{"compound": "N_O in amorphous In-Ga oxide (In:Ga = 1:2)", "system": "threefold O site in the pristine host with Ga at 1.78 Å and In at 2.05 and 2.12 Å, E_F = E_C, ½N2 and ½O2 as references", "method": "HISS", "remark": "a learned potential made the glass; not checked against measurements, and a related check on crystals missed; one site in one model", "formation energy (charge -1) [eV]": 4.21}
{"compound": "reaction AlH3(N(CH3)3)* → AlH2(N(CH3)3)* + H* on Al-terminated θ-CuAl2(001) precovered with 2.2 dmap per nm²", "system": "1.83 nm² cell, dmap: 1-dimethylamino-2-propoxide", "method": "rev-vdW-DF2", "remark": "this method missed its lab check on clean surfaces' barriers; the saddle has no imaginary mode on a rigid slab; the surface itself rearranges; the clean surface's cell may differ in width", "energy of the transition state less that on the clean surface, both relative to the gas [eV]": 0.70}
{"compound": "bare W(110) versus amorphous Si3N4 with 4.3 NH2 and 4.3 NH per nm²", "system": "initial uptake of bis(cyclopentadienyl)dimethylhafnium after the inhibitor acetylacetone (enol) (100 Pa; a layer with a one-molecule gap in each cell wherever it stays), precursor at 10 Pa", "method": "transition-state theory on rev-vdW-DF2//r2SCAN+rVV10 (no better than guessing on published processes)", "remark": "this method missed its lab check on sticking probabilities; first steps on ideal surfaces, not a film's selectivity; one patch of a glass that a learned potential made; the limits are for a further step that takes 1 s or no time; the slab has a lower form; this approach missed its lab check on selectivity; uptake on W(110) is rough", "lower limit of log10 of the uptake rate on W(110) over that on Si3N4 (250 °C)": -3.7, "lower limit of log10 of the uptake rate on W(110) over that on Si3N4 (350 °C)": -5.3, "upper limit of log10 of the uptake rate on W(110) over that on Si3N4 (250 °C)": 9.0, "upper limit of log10 of the uptake rate on W(110) over that on Si3N4 (350 °C)": 7.8}
{"compound": "IrLaGe3", "space_group": "I4mm", "system": "at the r2SCAN equilibrium geometry", "method": "PBEsol + Boltzmann transport with a constant relaxation time", "remark": "the same calculation in r2SCAN missed its lab check on Hall coefficients for a constant mean free path", "ordinary weak-field Hall coefficient at 295 K (negative if electron-like) (field along a) [×10⁻¹⁰ m³/C]": 3.55, "ordinary weak-field Hall coefficient at 295 K (negative if electron-like) (field along c) [×10⁻¹⁰ m³/C]": 3.99, "ordinary weak-field Hall coefficient at 295 K (negative if electron-like) (averaged over directions) [×10⁻¹⁰ m³/C]": 3.70}
{"compound": "amorphous In-Ga mixed oxide with a molar In-to-Ga ratio of 1:1", "system": "13 O atoms (those within 4 Å of the defect) at an O vacancy (charge 0; the missing O was bonded to 2 In and 1 Ga; nearest metals In at 1.8 Å, In at 2.3 Å, Ga at 3.0 Å, Ga at 3.1 Å and Ga at 3.3 Å)", "method": "DFT-r2SCAN", "remark": "not checked against measurements; a learned potential made the glass", "mean initial-state O 1s binding-energy shift (relative to the same atoms without the defect) [eV]": -0.05}
{"compound": "ceria (CeO2)", "system": "point defect H_i, at the chemical-potential limit giving the lowest formation energy, Δμ(H) = -0.71 eV (elemental reference)", "method": "r2SCAN with HSE06 band edges", "remark": "not checked against measurements", "formation energy with Fermi level at valence band top (charge +1) [eV]": -1.25, "formation energy with Fermi level at valence band top (charge -1) [eV]": 5.18, "formation energy with Fermi level in mid gap [eV]": 0.56}
{"compound": "bare β-Si3N4(0001)", "system": "F atom (bonded to Si of the surface; one of 2 alike) of reacted WF6 (split into F4W (on N and Si) and 2 × F (on Si)), coverage 0.67 per nm²", "method": "r2SCAN ΔSCF on r2SCAN+rVV10 geometries", "remark": "its lab check passed, but had no case like this; the surface is metastable, as it has a lower form; other products may be lower", "core-level F 1s binding energy (from the vacuum level of the adsorbate-free surface, calibrated to one measured line) [eV]": 691.72}
{"compound": "AlRu", "space_group": "Pm-3m", "system": "isolated [110] nanowire with a diameter of 0.8 nm, made, modeled as a periodic Al8Ru8 cell of 16 atoms", "method": "PBEsol on rescaled r2SCAN geometries", "remark": "this method missed its lab check on elements' work functions", "work function [eV]": 4.30}
{"compound": "gaseous SrF⁺", "system": "singlet, cation of: strontium monofluoride", "method": "ωB97X-D3(BJ)", "Hirshfeld charge on the Sr atom [e]": 1.43, "Hirshfeld charge on the F atom [e]": -0.43}
{"compound": "gas-phase dissociation Hf(CH2tBu)Cl3⁻ → Hf(CH2tBu)Cl2⁻ + Cl", "method": "ωB97M-V//ωB97X-D3(BJ)", "remark": "not checked against measurements", "dissociation energy at 0 K [eV]": 5.16}
{"compound": "pristine Cu(111)", "system": "bis(ethylcyclopentadienyl)ruthenium adsorbed on a full inhibitor layer of methanethiol (bound by MeSH → CH3S* + ½ H2; 6.1 per nm²), less one molecule per cell,, in-plane cell area 1.48 nm², pressure of the gas 10 Pa", "method": "transition-state theory on optB88-vdW//r2SCAN+rVV10", "remark": "not checked against measurements; the inhibitors move aside, over an unknown barrier; with estimated vibrations", "log10 of the equilibrium fractional coverage by the intact molecule, ignoring reactions (250 °C)": -5.7}
{"compound": "bare TiN(100) slab", "system": "reaction MoO2Br2 → MoO2Br* + Br* at a full inhibitor layer of bis(dimethylamino)dimethylsilane (bound by SiMe2(NMe2)2 → SiC4H12N* + C2H6N*; 1.1 per nm²), 1.78 nm² periodic slab model", "method": "r2SCAN+rVV10", "remark": "not checked against measurements", "reaction energy (from the separated reactants to the adsorbed products) [eV]": -4.31}
{"compound": "defect-pyrochlore SrZrO3", "system": "stress-free", "method": "r2SCAN+rVV10", "remark": "not checked against measurements; the defect-pyrochlore cell's phonons weren't tested", "energy relative to the perovskite phase [meV per formula unit]": 1620.4}
{"compound": "pristine W(110)", "system": "reaction Ru(EtCp)(dmpd) → C14H19Ru* + H* (by C-H scission; Ru(EtCp)(dmpd) = (2,4-dimethylpentadienyl)(ethylcyclopentadienyl)ruthenium), 1.13 nm² periodic slab model", "method": "RPBE//r2SCAN+rVV10", "remark": "r2SCAN+rVV10 missed its lab check on barriers; from a constrained structure, not a true saddle", "transition-state energy (relative to the separated reactants) [eV]": 0.87}
{"compound": "gas-phase dissociation CuH(acac) → CuH + acac", "system": "acac: acetylacetonato", "method": "r2SCAN-D4//ωB97X-D3(BJ)", "remark": "not checked against measurements", "bond dissociation energy at 0 K [eV]": 2.93}
{"compound": "an adlayer of SiH3 on Ni/Si-terminated NiSi(010) (axes b < a < c)", "system": "1.16 nm² cell", "method": "rev-vdW-DF2", "remark": "not checked against measurements", "mean formation energy per adsorbate (3.5 per nm², against SiH4(g) and H2(g)) [eV]": -0.92, "mean formation energy per adsorbate (4.3 per nm², against SiH4(g) and H2(g)) [eV]": -0.91, "mean formation energy per adsorbate (5.2 per nm², against SiH4(g) and H2(g)) [eV]": -0.89, "mean formation energy per adsorbate (6.9 per nm², against SiH4(g) and H2(g)) [eV]": -0.72}
{"compound": "free-standing 2H-MoTe2 monolayer with an Ni interstitial inside the layer", "method": "DFT-HSE06", "remark": "a charge is only barely stable", "most stable charge with Fermi level in mid gap [e]": 0.00, "highest stable charge [e]": 1, "lowest stable charge [e]": -1}
{"compound": "low-density amorphous InGaZnO4 (5.53 g/cm³)", "system": "O atom (of a hydroxyl; neighbours In at 2.10 Å (which has 5 O), In at 2.10 Å (6 O); H at 0.990 Å; 0.99 Å from the defect) at interstitial H (charge +1; as a hydroxyl; nearest metals Ga at 2.5 Å, In at 2.7 Å, In at 2.7 Å, In at 2.8 Å and Zn at 3.1 Å)", "method": "r2SCAN with half a core hole", "remark": "such values missed their lab check; a learned potential made the glass", "shift of the onset of the O K-edge absorption (relative to the same atom without the defect) [eV]": 1.25, "shift of the centroid of the O K-edge absorption (relative to the same atom without the defect) [eV]": 1.57}
{"compound": "polar o-Hf0.5Zr0.5O2 with 6.25% of the cations replaced by Y and 1.56% of the O sites left vacant as compensation", "system": "ε_xx = ε_yy = -2% referred to the polar phase's (111) plane, this phase's own lowest-energy orientation, one SQS realization, Hf15Zr15Y2O63", "method": "DFT (LDA)", "remark": "not checked against measurements", "shortest edge of the pseudocubic cell [Å]": 4.989, "middle edge of the pseudocubic cell [Å]": 5.015, "longest edge of the pseudocubic cell [Å]": 5.157}
{"compound": "layer of surface-bound SiCl on (021)-oriented ZrSi2 with silicon termination (unit cell with c < a < b)", "system": "periodic surface cell of 0.92 square nanometres", "method": "rev-vdW-DF2", "work function (8.7 per nm²) [eV]": 5.25, "mean Bader charge per adsorbate (8.7 per nm²) [e]": -0.17, "work function (9.8 per nm²) [eV]": 5.55, "mean Bader charge per adsorbate (9.8 per nm²) [e]": -0.13}
{"compound": "monoclinic ZrO2 (P21/c) alloyed with Sn at 25% of the metal sites", "system": "zero external stress, random alloy modelled by one Zr24Sn8O64 SQS", "method": "r2SCAN+rVV10", "monoclinic angle [degrees]": 97.5, "volume per cation site [Å³]": 35.27}
{"compound": "amorphous In-Ga mixed oxide with a molar In-to-Ga ratio of 2:1", "system": "O atom (bonded to 2 In and 1 Ga; to 3 In and 1 Ga without the defect; 2.71 Å from the defect) at an O vacancy (charge 0; the missing O was bonded to 1 In and 2 Ga; nearest metals Ga at 2.0 Å, In at 2.1 Å, Ga at 2.3 Å, In at 2.4 Å and In at 3.2 Å)", "method": "DFT-r2SCAN", "remark": "such values missed their lab check; a learned potential made the glass; the sign means little, as η is near 1", "quadrupole coupling C_Q of ¹⁷O [MHz]": -4.96, "field-gradient asymmetry η": 0.92}
{"compound": "dissociative ionization of gas-phase ZrOI2 by electron impact to give ZrI2⁺ + O + 2e⁻", "method": "ωB97M-V//ωB97X-D3(BJ)", "remark": "not checked against measurements", "thermochemical threshold energy at 0 K [eV]": 14.64}
{"compound": "tetragonal (P42/nmc) ZrO2 with Tb on 6.25% of the cation sites and compensating vacancies on 1.56% of the O sites", "system": "stress-free, one quasi-random Zr30Tb2O63 cell", "method": "r2SCAN+rVV10", "mean Born effective charge of Tb [e]": 4.05, "mean Born effective charge of Zr [e]": 5.43, "mean Born effective charge of O [e]": -2.71}
{"compound": "ScAl7N8", "space_group": "Cm", "system": "Si on Sc's site, an ordered alloy", "method": "DFT-HSE06", "remark": "a lower state may be missing; a further charge may be stable; this method missed its lab check", "highest stable charge [e]": 1, "lowest stable charge [e]": 0.00}
{"compound": "Al0.83Sc0.17N with 50% cation-site Ga doping in the layered-hexagonal (h-BN-type) phase, layers held planar", "system": "zero external stress, random alloy modelled by one Ga24Al16Sc8N48 SQS", "method": "HSE06 on r2SCAN+rVV10 geometries", "remark": "this method missed its lab check", "computed band gap (counting any defect levels) [eV]": 3.30}
{"compound": "gas-phase fragmentation of the CoS⁻ anion to Co⁻ and atomic S", "method": "ωB97M-V//ωB97X-D3(BJ)", "remark": "not checked against measurements; a ground state's spin is unsure", "dissociation energy at 0 K [eV]": 4.27}
{"compound": "GaN(10-10), with one F on each top Ga and one H on each top N", "system": "band of the antisymmetric Ga-N stretch of NH bonded to three Ga (mixed with the skeletal bend at NH bonded to three Ga; skeletal bend at Ga bonded to F and three N; 11 modes per cell), slab model with a cell area of 1.0 nm²", "method": "DFT-PBEsol", "remark": "not checked against measurements; less sure, as it couples to atoms that were held", "infrared intensity (per cell, field normal to the surface) [km/mol]": 1.8}
{"compound": "amorphous In-Zn mixed oxide with a molar In-to-Zn ratio of 1:3", "system": "Zn atom (bonded to 4 O; 3.67 Å from the defect) at interstitial H (charge -1; as H on metal; nearest metals Zn at 1.7 Å, In at 1.9 Å, Zn at 2.6 Å, Zn at 2.8 Å and Zn at 3.2 Å)", "method": "HSE06 on r2SCAN geometries", "remark": "such values missed their lab check; a learned potential made the glass; usually not the lowest form at this charge", "quadrupole coupling C_Q of ⁶⁷Zn [MHz]": -21.6}
{"compound": "the aqueous oxidation of the Ge-H bond of GeH(GeH3)2-H (a cluster model of germanium) by H2O2", "system": "1 further explicit water, etchant at 1 mol/L, one-step oxidation", "method": "ωB97M-V/SMD//B3LYP-D4", "remark": "this method missed its lab check; the change with temperature is unreliable; B3LYP-D4 and ωB97M-V disagree, so the saddle may be misplaced; probably too high, as this functional overestimates saddles with a long O-O bond; ωB97M-V's barriers for Ge and SiGe are far above those from measured etch rates", "Gibbs energy barrier at 80 °C (largest rise from the reactants or any minimum reached first) [kJ/mol]": 171.2, "log10 of the Eyring rate per bond in s⁻¹ (80 °C, 1 mol/L of etchant)": -12.5}
{"compound": "ZB InAs", "system": "point defect Li_i, defect charge of +1", "method": "DFT-PBEsol", "remark": "the host's gap nearly or wholly closes in this functional", "on-site force constant of Li (in any direction) [eV/Å²]": 2.0}
{"compound": "reaction H3PO4 + Si(OH)3(N(SiH3)2) → Si(OH)3(OP(O)(OH)2) + SiH3(NHSiH3) in aqueous solution", "system": "non-ionized species at 1 mol·L⁻¹ in pure water, solvent not modeled explicitly", "method": "LC-ωPBE-D3(BJ)/SMD//B3LYP-D4", "remark": "checked against only a few measurements", "Gibbs energy of reaction at 25 °C [kJ/mol]": -28.7}